DFT results

Calculations on a pair of substitutional copper (replacing aluminum) and interstitial boron atoms in cubic Al [Fm-3m] (108-site supercell, 2.11 Å apart, sharing no host neighbours, B beside 5 Al) with r²SCAN yield a shortest B-Al distance of 2.13 Å.